DFT results

[transition-state theory on HSE06-D3(BJ)//r²SCAN+rVV10] methylated amorphous SiO2 (a model of SiOCH), with 2.8 Si-CH3 and 1.4 OH per nm², bis(ethylcyclopentadienyl)ruthenium adsorbed on a full inhibitor layer of HCOOH (bound by HCOOH + OH* → CHO2* + H2O; 1.4 per nm²), 1.45 nm² cell (remark: not checked against measurements; one patch of a glass that a learned potential made; the slab may have a lower form; with estimated vibrations): molecular desorption activation energy from the local Arrhenius slope at 250 °C = 0.67 eV, log10 of the molecular desorption rate constant in s⁻¹ at 150 °C = 10.3, log10 of the molecular desorption rate constant in s⁻¹ at 250 °C = 11.8, log10 of the molecular desorption rate constant in s⁻¹ at 350 °C = 12.8
[transition-state theory on r²SCAN-D4//PBE0-D3(BJ)] gas-phase reaction AsH3 + H2O → AsH2(OH) + H2 (remark: not checked against measurements; the barrier from the reactants' complex may be much higher): log10 of the pseudo-first-order rate constant in s⁻¹ at 100 Pa of co-reactant and 200 °C = -22.0, log10 of the pseudo-first-order rate constant in s⁻¹ at 100 Pa of co-reactant and 300 °C = -17.6, log10 of the pseudo-first-order rate constant in s⁻¹ at 100 Pa of co-reactant and 400 °C = -14.4
[r²SCAN+rVV10//rev-vdW-DF2] the reaction SiF* + H* → HF* + Si* on Si-terminated C54-TiSi2(111) (remark: the same calculation in rev-vdW-DF2 missed its lab check; a lower path, on which other bonds change too, may exist): barrier height from the separately adsorbed reactants = 1.94 eV
[HSE06-D3(BJ)//r²SCAN+rVV10] otherwise H-covered Si(111), reaction BCl3(g) → BCl2* + Cl* (dissociative adsorption) at two neighbouring top atoms (bare Si and bare Si), 1.15 nm² cell (remark: not checked against measurements): energy of the product relative to the separated reactants = -2.74 eV
[PBE0-D3(BJ)/SMD//B3LYP-D4] the aqueous cleavage of the Si-C bond of Si(OH)3-CH2SiH3 (a cluster model of SiC or SiCO) by HF2⁻, 2 further explicit waters, etchant at 1 mol/L, an alternative to the lowest path found, dissociative path (remark: this method missed its lab check): activation free energy at 25 °C (largest rise from the reactants or any earlier minimum) = 167.4 kJ/mol
[LC-ωPBE-D3(BJ)/SMD//B3LYP-D4 with no outer waters] conversion of [TaO(OH)3(H2O)2] to [Ta(HPO4)(OH)3(H2O)2] in water with uptake of H3PO4 and release of H2O, ligand, in any protonation state: phosphate (remark: not checked against measurements, and ωB97M-V/SMD's mean absolute error on binding constants is 8.1 log units): log K at 25 °C = 9.2
[ωB97X-D3(BJ)] gaseous BMe2Br⁺, doublet, cation of: bromodimethylborane: ZPVE = 2.066 eV
[HSE06 + a hydrogenic model with r²SCAN's band mass] Ta3N5 (space group Cmcm), H on N's site, on the 8f site with 3 Ta neighbours at a mean 2.01 Å: E(+/2+) - E_VBM = 2.26 eV, E_CBM - E(+/2+) = 0.01 eV, E(0/+) - E_VBM = 2.27 eV, E_CBM - E(0/+) = 0.00 eV
[ωB97M-V/SMD//B3LYP-D4] HF2⁻-induced splitting of the Ge–N bond in the oxidized germanium nitride surface model Ge(OH)3-NHGe(OH)3 under aqueous conditions, 3 further explicit waters, etchant at 1 mol/L, associative path (remark: this method missed its lab check): ΔEel(separated reactants → product complex) = -101.6 kJ/mol
[HSE06 on r²SCAN geometries] reduced-density amorphous InGaZnO4 (ρ = 4.75 g cm⁻³), Ga atom (bonded to 4 O at 1.80 to 1.88 Å), defect-free, quenched sample 3 (remark: such values missed their lab check; a learned potential made the glass): ⁷¹Ga quadrupolar coupling constant C_Q = -12.4 MHz
[r²SCAN on HSE06 geometries] wurtzite GaN (space group P6_3mc), v_Ga–F_i pair, charge +1, spin 3/2, about C3v symmetry, nucleus: Ga with 4 N at 1.93 to 1.94 Å, 1.93 Å from the atom with the most spin, mean of 3 alike (remark: a state with opposed spins is lower; the ground state is unsure): ⁶⁹Ga quadrupolar coupling constant CQ = 10.4 MHz, spin-up minus spin-down electron count in the atom's Voronoi cell = -0.003 electrons
[rev-vdW-DF2//r²SCAN+rVV10] initially bare W(110), after adsorbing 1.2 O per nm², reaction O(g) → O(surface), 0.85 nm² cell (remark: r2SCAN+rVV10 missed its lab check): coverage-averaged reaction energy, 0 → this coverage = -7.39 eV